| Crystal | Symmetry | Theory | Heat of formation [eV/atom] |
|---|---|---|---|
| CdMg2Ca2 | I4/mmm, no. 139 | GGA-PBEsol | -0.19 |
| CuCsS | Cmcm, no. 63 | r²SCAN+rVV10 | -0.85 |
| TiUK2O6 | Fm-3m, no. 225 | r²SCAN | -3.00 |
| TaTe4 | P4/ncc, no. 130 | r²SCAN+rVV10 | -0.30 |